DFT results

Crystal & Symmetry & Functional & Average O 1s screening shift [eV] \\
\hline
triclinic Cu$_3$Mo$_2$O$_9$ & P$\bar{1}$ & r²SCAN & 1.16 \\